Computed values

ωB97X-D3(BJ) predicts that the gas-phase protolysis Si(CH3)2(NH2)2 + NH3 → Si(CH3)(NH2)3 + CH4 has a molar reaction entropy ΔrS at T = 298 K and p = 1 bar of -13.8 J/(mol K) and a zero-point vibrational energy contribution to the heat of reaction of 1.2 kJ mol⁻¹.
ωB97X-D3(BJ) gives the gas-phase formation of WH3(O)F and SiH3F from WH2(O)F2 and SiH4 via ligand exchange a molar reaction entropy ΔrS at T = 298 K and p = 1 bar of 13.2 J/(mol K) and a zero-point vibrational energy contribution to the heat of reaction of 3.5 kJ mol⁻¹.
ωB97X-D3(BJ) predicts that the gas-phase ligand exchange Pt(CH3)3Cp + SiH2Cl2 → Pt(CH3)2CpCl + SiH2ClCH3 has a molar reaction entropy ΔrS at T = 298 K and p = 1 bar of -6.6 J/(mol K).
ωB97X-D3(BJ) predicts that the gas-phase ligand exchange ScCl3 + GeH4 → ScHCl2 + GeH3Cl has a molar reaction entropy ΔrS at T = 298 K and p = 1 bar of 25.7 J/(mol K) and a zero-point vibrational energy contribution to the heat of reaction of -3.6 kJ mol⁻¹.
ωB97X-D3(BJ) gives vapor-phase HBr addition to WOCl4 producing W(OH)BrCl4 a molar reaction entropy ΔrS at T = 298 K and p = 1 bar of -134.1 J/(mol K) and a zero-point vibrational energy contribution to the heat of reaction of 12.1 kJ mol⁻¹.
ωB97X-D3(BJ) predicts that the gas-phase ligand exchange Rh(C2H4)2(acac) + SiH2Cl2 → Rh(C2H4)2Cl + SiH2ClOC(CH3)(CHC(CH3)(O)) (acac: acetylacetonate) has a molar reaction entropy ΔrS at T = 298 K and p = 1 bar of 30.1 J/(mol K) and a zero-point vibrational energy contribution to the heat of reaction of -0.2 kJ mol⁻¹.
PBE0-D3(BJ) gives the gas-phase reaction SrCp2 + NH3 → SrCp(NH2) + CpH (remark: not checked against measurements) a ΔS of reaction at T = 298 K and p = 1 bar of 52 J/(mol K).
ωB97X-D3(BJ) gives the gas-phase protolysis SiH2I2 + (CH3)3CNH2 → SiHI2NHC(CH3)3 + H2 a molar reaction entropy ΔrS at T = 298 K and p = 1 bar of -55.0 J/(mol K) and a zero-point vibrational energy contribution to the heat of reaction of -19.1 kJ mol⁻¹.
ωB97X-D3(BJ) predicts that the gas-phase abstraction Ni(tmeda)Cl2 + F → Ni(CH3N(CH3)CH2CHN(CH3)CH3)Cl2 + HF (tmeda: tetramethylethylenediamine) (remark: spin-contaminated) has a molar reaction entropy ΔrS at T = 298 K and p = 1 bar of 33.3 J/(mol K) and a zero-point vibrational energy contribution to the heat of reaction of -12.1 kJ mol⁻¹.
ωB97X-D3(BJ) gives the gas-phase protolysis Ta(CH3)3Cl2 + HI → Ta(CH3)2Cl2I + CH4 a molar reaction entropy ΔrS at T = 298 K and p = 1 bar of -8.9 J/(mol K) and a zero-point vibrational energy contribution to the heat of reaction of 13.9 kJ mol⁻¹.
ωB97X-D3(BJ) gives the silylation channel of the gas-phase MoO2F2 + Si2Cl6 reaction leading to MoO2(SiCl3)F + SiCl3F (remark: a species has a lower, rearranged form) a molar reaction entropy ΔrS at T = 298 K and p = 1 bar of 18.0 J/(mol K) and a zero-point vibrational energy contribution to the heat of reaction of 0.3 kJ mol⁻¹.
PBE0-D3(BJ) predicts that the gas-phase reaction [ZnMeCl]2 → 2 ZnMeCl (remark: not checked against measurements) has a ΔS of reaction at T = 298 K and p = 1 bar of 127 J/(mol K).
ωB97X-D3(BJ) gives the gas-phase protolysis TiCpCl3 + N2H4 → Ti(NH2NH)Cl3 + CpH a molar reaction entropy ΔrS at T = 298 K and p = 1 bar of 7.2 J/(mol K) and a zero-point vibrational energy contribution to the heat of reaction of -6.8 kJ mol⁻¹.
ωB97X-D3(BJ) predicts that the gas-phase insertion Mo((CH3)3CN)2Cl2 + SiH2 → Mo((CH3)3CN)2(SiH2Cl)Cl has a molar reaction entropy ΔrS at T = 298 K and p = 1 bar of -158.9 J/(mol K) and a zero-point vibrational energy contribution to the heat of reaction of 17.1 kJ mol⁻¹.
ωB97X-D3(BJ) gives the gas-phase formation of InFI2 and HF from InF2I and HI by protonolysis a molar reaction entropy ΔrS at T = 298 K and p = 1 bar of -7.9 J/(mol K) and a zero-point vibrational energy contribution to the heat of reaction of 7.3 kJ mol⁻¹.
ωB97X-D3(BJ) gives the gas-phase insertion Pt(MeCp)(CH3)3 + SiHCl → Pt(SiHClCH3)(MeCp)(CH3)2 a molar reaction entropy ΔrS at T = 298 K and p = 1 bar of -184.1 J/(mol K) and a zero-point vibrational energy contribution to the heat of reaction of 11.9 kJ mol⁻¹.